{"compound": "Re2SiGe", "space_group": "P21", "method": "SevenNet-0 (machine-learned potential)", "formation energy from the elements [eV per atom]": -0.1}
{"compound": "In2MnMo3C2", "space_group": "P3m1", "method": "PET-OMat-S (machine-learned potential)", "formation energy from the elements [eV per atom]": 0.0}
{"compound": "CdSbP", "space_group": "C2", "method": "HSE06", "remark": "doubtful: it includes the strain energy of another functional's geometry", "formation energy from the elements [eV per atom]": -0.1}
{"compound": "BrI", "space_group": "F-43m", "method": "LDA", "remark": "doubtful: it includes the strain energy of another functional's geometry", "formation energy from the elements [eV per atom]": 0.2, "expt.": "BrI (Cmc21): formation enthalpy -10.5 kJ/mol (298 K)"}
{"compound": "SnScIO6", "space_group": "P312", "method": "MS-B86bl", "formation energy from the elements [eV per atom]": -1.4}
{"compound": "AlCu6Co", "space_group": "P4/mmm", "method": "PET-OMat-S (machine-learned potential)", "formation energy from the elements [eV per atom]": 0.0}
{"compound": "MgZnO2", "space_group": "Pm", "method": "r2SCAN", "formation energy from the elements [eV per atom]": -2.3}
{"compound": "RuSn4", "space_group": "P3121", "method": "optB88-vdW", "remark": "doubtful: it includes the strain energy of another functional's geometry", "formation energy from the elements [eV per atom]": 0.0}
{"compound": "TiWO4", "space_group": "C2/m", "method": "r²SCAN-L", "remark": "doubtful: it includes the strain energy of another functional's geometry", "formation energy from the elements [eV per atom]": -2.5}
{"compound": "ZnAu6Mn", "space_group": "C2/m", "method": "PBEsol", "formation energy from the elements [eV per atom]": -0.1}
{"compound": "HgBaNaSb", "space_group": "F-43m", "method": "RPA@r²SCAN", "formation energy from the elements [eV per atom]": -0.8}
{"compound": "AlSc2Y3N6", "space_group": "Pmm2", "method": "MACE-MPA-0 (machine-learned potential)", "formation energy from the elements [eV per atom]": -1.6}
{"compound": "ScPrSb", "space_group": "I4/mmm", "method": "PET-OMat-S (machine-learned potential)", "formation energy from the elements [eV per atom]": -0.9}
{"compound": "NbWSeTe3", "space_group": "P3m1", "method": "rev-vdW-DF2", "formation energy from the elements [eV per atom]": -0.3}
{"compound": "Lu5N3O3", "space_group": "Pmm2", "method": "SevenNet-l3i5 (machine-learned potential)", "formation energy from the elements [eV per atom]": -2.4}
{"compound": "Ga4Zn2YCa", "space_group": "Amm2", "method": "PET-MAD-S 1.6 (machine-learned potential)", "formation energy from the elements [eV per atom]": -0.5}
{"compound": "Ga2ZnAu", "space_group": "Cmcm", "method": "r²SCAN+SOC", "formation energy from the elements [eV per atom]": -0.1}
{"compound": "Al2B2NAs3", "space_group": "Amm2", "method": "HSE06", "formation energy from the elements [eV per atom]": 0.0}
{"compound": "InBPAs", "space_group": "Pmn2_1", "method": "MACE-MPA-0 (machine-learned potential)", "formation energy from the elements [eV per atom]": 0.1}
{"compound": "NiRuMoNb", "space_group": "F-43m", "method": "PET-OMat-S (machine-learned potential)", "formation energy from the elements [eV per atom]": 0.1}
{"compound": "AgBGeSe4", "space_group": "I-4", "method": "SCAN", "remark": "doubtful: it includes the strain energy of another functional's geometry", "formation energy from the elements [eV per atom]": -0.2}
{"compound": "Pb4SnS2Te3", "space_group": "I4mm", "method": "WC", "remark": "doubtful: it includes the strain energy of another functional's geometry", "formation energy from the elements [eV per atom]": -0.4}
{"compound": "HgCs2F6", "space_group": "Fm-3m", "method": "r2SCAN", "formation energy from the elements [eV per atom]": -1.9}
{"compound": "InCaI3", "space_group": "Cmcm", "method": "HSE06", "remark": "doubtful: it includes the strain energy of another functional's geometry", "formation energy from the elements [eV per atom]": -1.3}